DFT results

Si2GeP4 (P21/m) | PBE (remark: doubtful: the cell and its end members may not have kept one structure) | formation energy referenced to the P63/m phases of Si3P4 and Ge3P4: 5.441 meV atom⁻¹